Computed values

* C4Nb2Ti3 (001) (C2/m), thickness t = 13.1 Å: r2SCAN mean nearest-neighbour (NN) spacing 2.092 Å, height difference between the highest and lowest nuclei in the film 11.52 Å, shortest interatomic distance d_min 2.032 Å
* Cd2MgS5Zn2 (010) (Imm2), thickness t = 7.9 Å: HISS+SOC ionisation energy 7.05 eV
* AsLi2SSe3Tl (Cm): SCAN0 calculated energy band gap 2.76 eV
* Ge4Nb3TaZr2 (Pm): r2SCAN V/N 17.5 Å3/atom
* Cd4HgS3Te2 (010) (Cm), thickness t = 6.5 Å: r2SCAN ionisation energy 5.71 eV
* AgAl7 (R-3m), Al-site In (In_Al) (site 1 of 4), substituted fraction x = 1/28: HSEsol near-Fermi-level density of states (DOS, window half-width ≈ 0.4 eV) 0.317 states/eV per atom
* YTaN2O (Pnma), (100) surface, 11.4 Å film: PBEsol surface energy 1.62 J/m²
* In5LaRh6 (Cmmm), neutral Rh-site vacancy (V_Rh) (14-fold site), simulation box of 36 atoms: r2SCAN average outward breathing displacement of the defect's nearest neighbours -0.017 Å, largest host-atom relaxation distance 0.141 Å
* Au3Yb7 (P63mc): r²SCAN+rVV10 (remark: doubtful: the average over energy may be far from the value at the Fermi level itself, and can even change the other way) near-Fermi-level density of states (DOS, window half-width ≈ 0.4 eV) 6.504 states/eV per atom
* thortveitite (scandium disilicate) (C2/m), Na at the Sc position, substitution level 1/6: MS0 net μ_spin per cell 1.999 μB, highest spin moment of any atom 0.304 μB
* CaO8SrU2 (P2/m), neutral U-site vacancy (V_U) (site 1 of 2), 24-atom supercell, elemental reference states: optPBE-vdW (remark: doubtful: it includes the strain energy of another functional's geometry) formation energy E_f 19.19 eV
* GaKSe2 (001) (C2/c), thickness t = 10.7 Å: HISS calculated direct gap E_g,dir 3.840 eV